Computed values

Formula	Method	Remark	ΔE_el for the reaction [eV]	Gibbs reaction energy at 200 °C, all gases at 1 bar each [eV]	Gibbs reaction energy at 300 °C, all gases at 1 bar each [eV]	Gibbs reaction energy at 400 °C, all gases at 1 bar each [eV]
the reaction Co(CO)4(g) + 2 SiH3N(CH3)2(g) → CoSi2(s) + 2 HN(CH3)2(g) + 4 CO(g) + 2 H2(g)	r2SCAN+rVV10//rev-vdW-DF2	this method missed its lab check, putting depositions too far uphill	1.35	-1.66	-2.26	-2.85